DFT results

Q: What does r2SCAN on HSE06 geometries give for a Va_{O}-Y_{Ge} pair in quartz-type germanium oxide (charge 0, spin 1/2, about C1 symmetry) (remark: this charge is never the stable one)?
A: The net spin magnetization summed over all Ge sites is 0.52 electrons, the net spin magnetization summed over all O sites is 0.47 electrons and the net spin magnetization summed over all Y sites is 0.00 electrons.

Q: What does r2SCAN+rVV10 give for a Si atom (bonded to 4 O) of intact adsorbed Si(OEt)4 on dehydrated a-SiO2 (strained, exposed Si sites, 1.4 free OH nm⁻²) (coverage 0.69 per nm²) (remark: one small patch, and a learned potential made the glass; the surface is metastable, as it has a lower form; at best metastable, as a reacted form is lower)?
A: The d_min(Si–O) is 1.60 Å, the longest Si-O bond distance is 1.71 Å and the height above the topmost non-hydrogen atom of the adsorbate-free surface is 1.2 Å.